Compound, Symmetry, Functional, Refractive index in the long-wavelength limit, High-frequency dielectric constant ε∞, Refractive index at 589 nm, Birefringence Δn at long wavelengths, Double refraction for 589 nm light, Abbe value
H4N2SO2, Fdd2, r2SCAN+rVV10 shifted to the HSE06 gap, 1.60, 2.57, 1.61, 0.072, 0.075, 73